With r2SCAN+rVV10, we obtain for the reaction Ru(CO)3(dmbd·H)* + H2 → Ru(CO)2(dmbd·H)(H2)* + CO on TiN(111), with a full layer of O in the places of the next N, and H on one O in three, carrying the product of O-H* + Ru(dmbd)(CO)3 → O-Ru(CO)3(dmbd·H)* (A = 0.93 nm² per cell) a product-state length of the newly formed Ru–H bond of 2.00 Å.

Calculations on the reaction Ru(EtCp)* + H2 → RuH* + EtCpH on hydroxylated monoclinic ZrO2(-111), with 4.5 bridging OH per nm², carrying the product of O-H* + Ru(EtCp)(NC4H4) → O-Ru(EtCp)* + pyrrole (A = 1.33 nm² per cell) with r2SCAN+rVV10 (remark: the precursor's own reaction is doubtful) yield a product-state length of the newly formed Ru–H bond of 1.60 Å.